DFT results

formula, system, method, remark, result
α-cristobalite SiO2(101) with 4.9 single silanols per nm², "surface O atom (bonded to H and Si, and to Ga of the adsorbate; donating an H bond to O; 0.1 Å below the adsorbate-free surface's top heavy atom) beside intact adsorbed GaI3, coverage 0.61 per nm²", r2SCAN+rVV10, -, length of the O–H bond 0.98 Å; length of the O–Si bond 1.68 Å; d(O–Ga_ads) 2.02 Å; d(H···O) of the donated H-bond 1.95 Å
hydroxyl-covered monoclinic HfO2(-111) with OH densities of 2.3 nm⁻² (terminal) and 2.3 nm⁻² (bridging), "O atom (in C2H6GaO; bonded to H and Ga, and to Hf of the surface) of the adsorbed product of the step O-GaEt2* + H2O → O-GaEt(OH)* + C2H6 (earlier: GaEt3 binds at O-H and loses Et as C2H6), θ = 0.76 nm⁻²", r2SCAN+rVV10, the product may have lower forms, length of the O–H bond 0.96 Å; length of the O–Ga bond 1.91 Å; length of the O-Hf bond to the substrate 2.20 Å; height relative to the topmost heavy atom of the surface before adsorption 0.6 Å